CuZn$_{2}$AlS$_{4}$ [I-42m]
functional: HSE06
volume: 19 Å³/atom

Ba$_{7}$MgW$_{8}$O$_{32}$ [P1], spin-paired calculation
functional: B3LYP
volume: 17 Å³/atom

MoNiP2 [P63/mmc]
functional: r²SCAN
volume: 13 Å³/atom

Zn16O15Se [Cm]
functional: r²SCAN
volume: 12 Å³/atom

Ge$_{7}$WTe$_{16}$ [I-4]
functional: r2SCAN+rVV10
volume: 33 Å³/atom

SnGe$_{2}$O$_{6}$ [P-31m]
functional: r2SCAN+rVV10
volume: 10 Å³/atom

SrCaSi$_{3}$ [Cmcm]
functional: LDA
volume: 22 Å³/atom

CdSb$_{2}$S$_{4}$ [C2/m]
functional: r2SCAN+rVV10
volume: 27 Å³/atom